Compound; Symmetry; Case; Theory; Remark; Result
zirconium aluminum oxide (Zr₃Al₂O); P4₁32, no. 213; -; DFT-r2SCAN; -; "lattice constant a 7.368 Å; density 5.707 g/cm³; mean distance to the nearest neighbour 2.442 Å; shortest distance between two atoms 2.303 Å"
Hf-Mo-Fe compound Hf₂MoFe₃; R3̄m, no. 166; Cr substitutional on Mo (Cr_Mo), 1 in 4; DFT-PBEsol; not the ground state; "lattice constant a 5.021 Å; lattice constant c 11.58 Å; mean distance from the doped site to its 6 nearest neighbours 2.363 Å; change in volume per atom -1.455 %"
platinum selenide (PtSe₄); P2₁/c, no. 14; -; r2SCAN+D3(BJ); -; "lattice constant a 6.626 Å; lattice constant b 4.972 Å; lattice constant c 6.889 Å; density 7.481 g/cm³; mean distance to the nearest neighbour 2.386 Å; β of the conventional cell 91.82 °"
Sn3PtS5Se3; P3m1; In substituting for Sn (site 2 of 3), 1 in 9; r2SCAN+D3(BJ); -; "lattice constant a 3.710 Å; lattice constant c 22.70 Å; mean distance from the doped site to its 6 nearest neighbours 2.622 Å; change in volume per atom -2.713 %"
Mg5Zn3O8; P2/m; -; DFT-r2SCAN; -; "lattice constant a 5.182 Å; lattice constant b 2.994 Å; lattice constant c 9.900 Å"
Fe-Ir compound Fe₇Ir; P4/mmm, no. 123; Ru substitutional on Ir (Ru_Ir), 1 in 4; DFT-PBEsol; -; "lattice constant a 4.024 Å; lattice constant c 5.696 Å; mean distance from the doped site to its 8 nearest neighbours 2.478 Å; change in volume per atom -0.404 %"
312 MAX phase Zr₃C₂Sn; -; Hf substitutional on Zr (Hf_Zr) (3-fold site), 1 in 18; DFT-r2SCAN; -; "lattice constant a 3.368 Å; lattice constant c 20.02 Å; mean distance from the doped site to its 3 nearest neighbours 2.238 Å; change in volume per atom -0.223 %"
Nb-Cr-Fe compound Nb₃CrFe₈; Cm, no. 8; Au substitutional on Fe (Au_Fe) (site 1 of 4), 1 in 24; DFT-PBEsol; doubtful; "lattice constant a 8.136 Å; lattice constant b 4.694 Å; lattice constant c 8.267 Å; mean distance from the doped site to its 6 nearest neighbours 2.471 Å; change in volume per atom 2.345 %"
Mo3Te4; R-3; Cl substituting for Te (3-fold site), 1 in 16; DFT-r2SCAN; -; "lattice constant a 10.36 Å; lattice constant c 11.89 Å; mean distance from the doped site to its 3 nearest neighbours 2.498 Å; change in volume per atom -0.780 %"
wolframite InTaO₄; -; Sc substitutional on In (Sc_In), 1 in 4; DFT-HSE06; -; "lattice constant a 4.834 Å; lattice constant b 5.777 Å; lattice constant c 5.155 Å; mean distance from the doped site to its 6 nearest neighbours 2.135 Å; change in volume per atom -0.842 %"
In3GaS4; Pm; -; DFT-PBEsol; -; "lattice constant a 4.413 Å; lattice constant b 3.866 Å; lattice constant c 10.43 Å"
YAg6Al4; P-6m2; Au substituting for Ag (11-fold site), 1 in 18; DFT-r2SCAN; -; "lattice constant a 7.390 Å; lattice constant c 4.226 Å; mean distance from the doped site to its 11 nearest neighbours 2.879 Å; change in volume per atom -0.092 %"
Sc3ZrPd12; P4/mmm; Ta substituting for Sc (site 2 of 2), 1 in 6; DFT-r2SCAN; -; "lattice constant a 3.972 Å; lattice constant c 15.90 Å; mean distance from the doped site to its 12 nearest neighbours 2.777 Å; change in volume per atom -0.532 %"
Ga₆N₃As₂Sb; Cm, no. 8; -; DFT-PBEsol; -; "lattice constant a 12.04 Å; lattice constant b 3.584 Å; lattice constant c 10.47 Å"
AgNCO; P2₁/m, no. 11; Pb substitutional on Ag (Pb_Ag), 1 in 8; r2SCAN+D3(BJ); -; "lattice constant a 3.279 Å; lattice constant b 6.484 Å; lattice constant c 5.680 Å; mean distance from the doped site to its 2 nearest neighbours 2.578 Å; change in volume per atom 5.200 %"
Au-Cu-Zn compound AuCu₃Zn₄; P4/mmm, no. 123; In substitutional on Zn (In_Zn), 1 in 16; DFT-r2SCAN; -; "lattice constant a 3.966 Å; lattice constant c 6.892 Å; mean distance from the doped site to its 13 nearest neighbours 2.794 Å; change in volume per atom 1.995 %"
Rh-Al compound RhAl₃; P6₃/mmc, no. 194; Si substitutional on Al (Si_Al) (3-fold site), 1 in 24; DFT-r2SCAN; -; "lattice constant a 4.246 Å; lattice constant c 7.742 Å; mean distance from the doped site to its 3 nearest neighbours 2.404 Å; change in volume per atom -0.443 %"
Hf5Se7Te3; Cm; -; r2SCAN+D3(BJ); -; "lattice constant a 33.09 Å; lattice constant b 3.819 Å; lattice constant c 6.478 Å"
Sc3Ru2Ni; P4/mmm; Mn substituting for Ni, 1 in 4; DFT-r2SCAN; -; "lattice constant a 3.221 Å; lattice constant c 9.447 Å; mean distance from the doped site to its 14 nearest neighbours 2.971 Å; change in volume per atom 1.720 %"
ordered Hg₀.₂₅Zn₀.₇₅Se; Cm, no. 8; Al substitutional on Hg (Al_Hg) (site 2 of 2), 25% Al; DFT-r2SCAN; -; "lattice constant a 13.57 Å; lattice constant b 4.065 Å; lattice constant c 14.24 Å; mean distance from the doped site to its 4 nearest neighbours 2.410 Å; change in volume per atom -0.446 %"
hafnium zirconium vanadium nitride (Hf₃Zr₂V₃N₈); R3m, no. 160; O substitutional on N (O_N) (site 5 of 8), 4.17% O; DFT-PBEsol; doubtful; "lattice constant a 3.118 Å; lattice constant c 59.77 Å; mean distance from the doped site to its 6 nearest neighbours 2.333 Å; change in volume per atom 0.414 %"
eta2-AlCu; -; -; DFT-r2SCAN; -; "lattice constant a 11.97 Å; lattice constant b 4.059 Å; lattice constant c 6.845 Å"
Co6HfGe4; P-6m2; -; DFT-r2SCAN; -; "lattice constant a 6.691 Å; lattice constant c 3.573 Å; density 9.862 g/cm³; mean distance to the nearest neighbour 2.356 Å; mean distance from Co to its 11 nearest neighbours 2.565 Å"
monoclinic AgCNS; -; Bi substitutional on S (Bi_S), 1 in 8; DFT-PBEsol; -; "lattice constant a 8.972 Å; lattice constant b 8.205 Å; lattice constant c 7.872 Å; mean distance from the doped site to its nearest neighbour 2.230 Å; change in volume per atom 3.712 %"
ilmenite-type ZnSiO3; R-3; Cd substituting for Zn, 1 in 8; DFT-r2SCAN; -; "lattice constant a 4.768 Å; lattice constant c 13.96 Å; mean distance from the doped site to its 3 nearest neighbours 2.120 Å; change in volume per atom 2.176 %"
cubic BaMoO₃; -; Ca substitutional on Mo (Ca_Mo), 1 in 8; DFT-r2SCAN; -; "lattice constant a 4.072 Å; mean distance from the doped site to its 6 nearest neighbours 2.178 Å; change in volume per atom 2.552 %"
nickel chromium germanide (Ni₁₂CrGe₅); P6̄2m, no. 189; middle pair; DFT-r2SCAN; -; "lattice constant a 6.916 Å; lattice constant c 10.03 Å; shortest distance between the two Cr atoms 3.993 Å"
scandium manganese fluoride (ScMnF₅); C2/c, no. 15; Sb substitutional on Mn (Sb_Mn), 1 in 4; DFT-HSE06; -; "lattice constant a 9.020 Å; lattice constant b 6.726 Å; lattice constant c 7.947 Å; mean distance from the doped site to its 4 nearest neighbours 2.238 Å; change in volume per atom 7.010 %"
pyrite-type MgO₂; -; Br substitutional on Mg (Br_Mg), 1 in 8; DFT-r2SCAN; -; "lattice constant a 4.952 Å; mean distance from the doped site to its 6 nearest neighbours 2.444 Å; change in volume per atom 8.008 %"
Mg5Hf3; P4/mmm; -; DFT-r2SCAN; -; "lattice constant a 3.095 Å; lattice constant c 18.64 Å"
Ag₂HgSiS₂Se₂; Fmm2, no. 42; As substitutional on S (As_S), 1 in 8; DFT-r2SCAN; -; "lattice constant a 8.167 Å; lattice constant b 8.134 Å; lattice constant c 11.66 Å; mean distance from the doped site to its nearest neighbour 2.353 Å; change in volume per atom 0.366 %"
hafnium nickel telluride (Hf₆NiTe₂); P31m, no. 157; Br substitutional on Te (Br_Te), 1 in 6; DFT-r2SCAN; -; "lattice constant a 7.587 Å; lattice constant c 3.652 Å; mean distance from the doped site to its 9 nearest neighbours 2.940 Å; change in volume per atom -0.843 %"